Calculated properties

[HSE06] tetragonal ordered In0.5Al0.5P [#115], substitutional platinum on the indium site (Pt_In): nearest-neighbour Pt–P distance, charge state +1 = 2.35 Å, off-center displacement of Pt (charge state +1) = 0.02 Å, nearest-neighbour Pt–P distance, charge state 0 = 2.34 Å, off-center displacement of Pt (charge state 0) = 0.03 Å, nearest-neighbour Pt–P distance, charge state -1 = 2.38 Å, off-center displacement of Pt (charge state -1) = 0.01 Å